Calculations on Li2NaN (I-4m2) with v2-sregTM (remark: doubtful: the gap is so narrow that the bands may be inverted) yield a hole effective mass mh* harmonically averaged over directions of 1.848 m₀. With HLE16, we obtain for TlRbS5 (Cm) a hole effective mass mh* harmonically averaged over directions of 2.491 m₀. Calculations on MgCu2Te2 (R-3m) with r²SCAN yield a hole effective mass mh* harmonically averaged over directions of 0.373 m₀. Calculations on In3NaP2S2 (P-4m2) with r²SCAN yield a hole effective mass mh* harmonically averaged over directions of 0.414 m₀. With HLE17, we obtain for RbIrSe2 (R-3m) a hole effective mass mh* harmonically averaged over directions of 1.007 m₀. Calculations on CsCuS (Cmcm) with AM05 (remark: doubtful) yield a hole effective mass mh* harmonically averaged over directions of 1.160 m₀. With GGA-PBEsol, we obtain for InCu2BTeSe3 (P1) a hole effective mass mh* harmonically averaged over directions of 0.195 m₀, a G_VRH of 29.71 GPa, an E_VRH of 78.37 GPa, a frequency of the highest optical mode at Γ in the computed cell of 533.8 cm^-1, an alloy formation enthalpy from the I-4 parent compounds Cu2InBSe4 and Cu2InBTe4 of 12.15 meV per atom and a ν (Hill average) of 0.319. Calculations on Cu2SiTeS2 (Cc) with HSE (remark: doubtful: the gap is so narrow that the bands may be inverted) yield a hole effective mass mh* harmonically averaged over directions of 0.764 m₀. With GGA-PBEsol, we obtain for SnGe7Si4 (P1) (remark: doubtful: the gap is so narrow that the bands may be inverted) a hole effective mass mh* harmonically averaged over directions of 0.088 m₀. Calculations on Na2AlH5 (P4/mmm) with PBEsol+D3(BJ) yield a hole effective mass mh* harmonically averaged over directions of 0.824 m₀. With GGA-PBEsol, we obtain for Sc3RbK2S6 (Cm) (remark: doubtful) a hole effective mass mh* harmonically averaged over directions of 0.565 m₀. Calculations on CaZn2SeO6 (R3) with r2SCAN+D3(BJ) (remark: doubtful) yield a hole effective mass mh* harmonically averaged over directions of 5.112 m₀. Calculations on BeMgSi2As4 (I-4) with rSCAN yield a hole effective mass mh* harmonically averaged over directions of 0.267 m₀. Calculations on Ga2Te2S3 (C2/m) with MGGAC (remark: doubtful) yield a hole effective mass mh* harmonically averaged over directions of 0.288 m₀. With TASK, we obtain for Cs4GaBr5 (I4) (remark: doubtful) a hole effective mass mh* harmonically averaged over directions of 4.399 m₀. Calculations on NiK2Cl4 (P4/mmm) with r²SCAN (remark: doubtful) yield a hole effective mass mh* harmonically averaged over directions of 5.441 m₀. With r²SCAN, we obtain for Ga2In3N5 (Imm2) a hole effective mass mh* harmonically averaged over directions of 0.158 m₀. Calculations on Zn2PbSeTe2 (Cm) with r²SCAN yield a hole effective mass mh* harmonically averaged over directions of 0.411 m₀. Calculations on ZnHgSeS (Cc) with r²SCAN yield a hole effective mass mh* harmonically averaged over directions of 0.183 m₀, a frequency of the highest optical mode at Γ in the computed cell of 304.4 cm^-1 and an alloy formation enthalpy from the I-42d parent compounds HgZnS2 and HgZnSe2 of 3.495 meV per atom. With PBEsol+SOC, we obtain for MgCa2O3 (P-3m1) a hole effective mass mh* harmonically averaged over directions of 0.881 m₀. Calculations on Tl2KRbBr3Cl (Pm) with LDA (remark: doubtful) yield a hole effective mass mh* harmonically averaged over directions of 0.929 m₀. With r2SCAN+rVV10, we obtain for ZnMgBa6S8 (R32) a hole effective mass mh* harmonically averaged over directions of 0.733 m₀. With MGGAC, we obtain for ZnCdBe2Te4 (P3m1) a hole effective mass mh* harmonically averaged over directions of 0.446 m₀. Calculations on Pb6SSe3Te2 (Pmm2) with r²SCAN yield a hole effective mass mh* harmonically averaged over directions of 0.124 m₀.